{"formula": "InGaZnO4 (amorphous)", "case": "O atom (of a hydroxyl; neighbours Zn at 2.00 Å (which has 5 O), Zn at 2.07 Å (4 O), In at 2.16 Å (6 O); H at 0.994 Å; 0.99 Å from the defect) at interstitial H (charge +1; as a hydroxyl; nearest metals Zn at 2.3 Å, Zn at 2.4 Å, Zn at 2.5 Å, In at 2.5 Å and In at 2.7 Å)", "xc": "r2SCAN", "remark": "such values missed their lab check; a learned potential made the glass", "¹⁷O C_Q [MHz]": -4.01, "quadrupole asymmetry parameter η": 0.19}